DFT results

DFT-PBE gives Hf₃ZrCN₃ in #25 (biaxial ε_∥ = -1%, (001) plane) an average volume per atom of 12 Å³ per atom.

DFT-PBE predicts that Li₂NbAsO₆ in #146 has a density of 4.317 g/cc, an average nearest-neighbor distance ⟨d_NN⟩ of 1.918 Å, a cell length a of 5.097 Å, a c of 14.24 Å and an average As-site bond length (6 nearest neighbors) of 1.881 Å.

DFT-PBEsol gives Ti₇NiSi₈ in #6 (biaxial ε_∥ = +1.2%, (001) plane) a density of states N(E) averaged over approximately E_F ± 0.4 eV of 0.607 states/eV per atom, an E_strain of 3.176 meV atom⁻¹ and a half-trace of the in-plane stress tensor (compression negative) of 2.723 GPa.

PBE+D3(BJ) gives Ca₄AsI₅ in #139 an average volume per atom of 39 Å³ per atom.

DFT-PBEsol predicts that WGeSi in #6 has a density of states N(E) averaged over approximately E_F ± 0.4 eV of 0.210 states/eV per atom.

PET-OMat-S (machine-learned potential) predicts that Mg₆SnSb in #38 has an average volume per atom of 24 Å³ per atom.

MS2 predicts that ordered Si₂.₅Ge₀.₅C₂ in #160 (remark: doubtful) has a density of states N(E) averaged over approximately E_F ± 0.2 eV of 0.181 states/eV per atom.

DFT-PBE predicts that SrN₂ in #139 has a density of states N(E) averaged over approximately E_F ± 0.2 eV of 0.537 states/eV per atom and a mean Fermi velocity ⟨v_F⟩ of 4.886 10⁵ m/s.

DFT-PBEsol gives cubic perovskite PbZrO₃ (remark: doubtful) a directional harmonic mean hole mass ⟨1/m_h*⟩⁻¹ of 1.561 m₀.

PW91 predicts that K₂NiO₂ in #139 (biaxial ε_∥ = -1.2%, (001) plane) has a lowest optical-branch frequency at the BZ center (negative for an imaginary mode) of 93.60 cm⁻¹.

DFT-r2SCAN predicts that ordered Ta₀.₄Nb₀.₆C in #166 has an average volume per atom of 11 Å³ per atom.

DFT-r2SCAN gives KLaZr₂O₆ in #123 a m_e* of 0.60 m₀.

PET-MAD-S 1.6 (machine-learned potential) gives Cd₆S₂Se₃Te in #156 a formation energy of -0.7 eV/atom.

DFT-r2SCAN gives HfZr₆TiN₈ in #10 (uniaxial [010] strain of +3%, laterally clamped) an average nearest-neighbor distance ⟨d_NN⟩ of 2.257 Å, a minimum distance from N to its nearest neighbors of 2.223 Å and a maximum distance from N to its first-shell neighbors of 2.330 Å.

PET-OMAD-S+D3(BJ) (machine-learned potential) gives ordered Ge₀.₅Si₀.₅O₂ in #65 (biaxial ε_∥ = -1.5%, (001) plane) an E_strain of 5.754 meV atom⁻¹ and a half-trace of the in-plane stress tensor (compression negative) of -7.493 GPa.

SevenNet-0 (machine-learned potential) predicts that Ba2CuS3 in P-6 has an average volume per atom of 36 Å³ per atom.

MS2 gives ordered Hg₀.₅Cd₀.₅Se in #156 (2 GPa) (remark: doubtful: so small a gap may close between the k-points) a computed band-gap energy of 0.0 eV.

DFT-r2SCAN predicts that SrTi₂ZrO₆ in #123 (4 GPa) (remark: doubtful) has a largest on-site spin moment of 0.000 μ_B.

DFT-PBE gives Na4RhO4 in I4/m a largest on-site spin moment of 1.577 μ_B.

DFT-r2SCAN gives ordered CdSe₀.₇₅Te₀.₂₅ in #25 a bulk modulus K of 49 GPa.

DFT (LDA) gives ordered Sn₀.₇₅Ge₀.₂₅Se in #8 (remark: doubtful: it includes the strain energy of another functional's geometry) a formation energy of -0.2 eV/atom.

DFT (LDA) predicts that Ni₂TlAl in #123 (remark: without LO-TO splitting) has a highest-frequency Γ mode without LO–TO splitting of 251 cm⁻¹.

CHGNet 0.3.0 (machine-learned potential) predicts that ordered Mg₀.₅Zn₀.₅O in #156 (biaxial ε_∥ = -3%, (101̄0) plane) has an average volume per atom of 10 Å³ per atom.

DFT-r2SCAN predicts that Pb₄Fe₆O₁₃ in #42 has a largest on-site spin moment of 3.950 μ_B.